{"formula": "tetragonal YCo₂Si₂", "sg": "I4/mmm, #139", "xc": "r2SCAN, from the Fermi surface", "average Drude plasma frequency [eV]": 4.08}
{"formula": "tetragonal K₂HgO₂", "sg": "I4/mmm, #139", "xc": "G0W0 from r2SCAN (with r2SCAN's spin-orbit coupling added)", "calculated direct QP gap (G₀W₀+SOC) [eV]": 4.55, "calculated E_g,dir − E_g (G0W0+SOC) [eV]": 0.31}
{"formula": "Zr6N5", "sg": "C2/m", "xc": "DFT (r2SCAN)", "crystal density [g/cm^3]": 7.06, "ΔE vs. competing phases [meV/atom]": 0, "crystal binding energy relative to isolated atoms [eV atom⁻¹]": 7.08, "DOS at E_F [per eV per atom]": 0.38}
{"formula": "rhombohedral SnTe", "sg": "R3m, #160", "xc": "DFT (r2SCAN)", "formation energy [eV atom⁻¹]": -0.27, "experiment": "SnTe (NaCl structure (B1), Fm-3m): formation enthalpy = -61.2 kJ/mol (298 K)"}